We ran HSEsol on CuPS in Imm2 and found that its V/N is 16.9 Å³ per atom.

When Rb2NaYbF6 in Fm-3m is calculated with r2SCAN meta-GGA, the V/N is 16.9 Å³ per atom.